Ge–Ge oxidation by H2O2(aq) in the Ge(GeH3)3-GeH3 cluster model of Ge (3 additional explicit water molecules, 1 M etchant, single-step oxidation) was studied in r²SCAN-D4/SMD//B3LYP-D4 (remark: this method missed its lab check; the change with temperature is unreliable; another saddle is lower in this method; ωB97M-V's barriers for Ge and SiGe are far above those from measured etch rates), where its log10 of the per-bond transition state theory rate in s⁻¹ at 80 °C in 1 M etchant equals -9.3.